First-principles data

r2SCAN+rVV10 predicts that 1L-WSeTe/1L-MoSeTe has an Eb of 17.44 meV/Å^2, an interlayer distance of 3.959 Å and an interlayer dipole step of -0.021 eV.

DFT (r2SCAN) predicts that crystalline WAlC2 on top of amorphous HfO2 (remark: a learned potential made the glass; this method failed its lab check) has an EWF of 4.358 eV.

r2SCAN+rVV10 with HSE06 band edges predicts that CaZn2As2 (0001) (P-3m1) deposited on CdSe (111)A (F-43m) has a valence band offset of CaZn2As2 with respect to CdSe of 1.20 eV and a conduction band offset of CaZn2As2 with respect to CdSe of 1.02 eV.

r2SCAN+rVV10 gives BaMg2Sb2 (10-11) (P-3m1) on top of Zr3GeO8 (101) (I-42m) a work of separation of 1.36 J m-2, a shortest interatomic distance across the interface of 1.96 Å and a dipole potential step across the interface of 0.61 eV.

hybrid DFT (HSE06) gives C substituting for As at the Au(001)/GaAs(001) interface (2D concentration of 1.56×10¹⁴ atoms per cm²) (remark: an idealized interface; the same calculation in r2SCAN failed its lab check on Si and Ge) a barrier height for electrons (ΦB,n) of 0.99 eV and a barrier height for hole injection from the contact of 0.36 eV.

HSE06 + spin-orbit coupling gives Hg0.25Cd0.6875Mg0.0625Se0.4375Te0.5625/Zn0.4375Cd0.5625S0.5625Se0.0625Te0.375 on a (001) GaSb substrate a conduction band offset of Zn0.4375Cd0.5625S0.5625Se0.0625Te0.375 with respect to Hg0.25Cd0.6875Mg0.0625Se0.4375Te0.5625 of 0.401 eV, a valence band offset of Hg0.25Cd0.6875Mg0.0625Se0.4375Te0.5625 with respect to Zn0.4375Cd0.5625S0.5625Se0.0625Te0.375 of 0.287 eV, a calculated Eg(Hg0.25Cd0.6875Mg0.0625Se0.4375Te0.5625) of 0.747 eV and a calculated Eg(Zn0.4375Cd0.5625S0.5625Se0.0625Te0.375) of 1.434 eV.

r2SCAN+rVV10 with HSE06 band edges gives the Co (10-10)/single-layer BiOBr contact (remark: this method failed a lab check: a barrier's change between two contacts, against spectra) a p-type barrier height of 3.677 eV.

DFT (r2SCAN) gives TiSi deposited on BP (001) an interface energy of 1.12 J m-2.

r2SCAN with HSE06 band edges predicts that Au3In deposited on 3C-SiC (001) (remark: this method failed its lab check) has an n-type barrier height of 0.17 eV and a p-type barrier height of 2.05 eV.

r2SCAN+rVV10 predicts that TaON (11-1) (P21/c) on top of RbCl (100) (Fm-3m) has a work of separation of 0.41 J m-2, a shortest interatomic distance across the interface of 2.74 Å and a dipole potential step across the interface of 1.48 eV.

r2SCAN+rVV10 gives Zr3Te (110) (I-4) on top of MgO2H2 (0001) (P-3m1) (remark: this method failed a lab check: work of separation) a work of separation of 1.63 J m-2.

r2SCAN+rVV10 with HSE06 band edges predicts that Y3TaO7 (010) (C2221) deposited on MnS (100) (Fm-3m) has a valence band offset of Y3TaO7 with respect to MnS of -1.45 eV and a conduction band offset of Y3TaO7 with respect to MnS of 0.79 eV.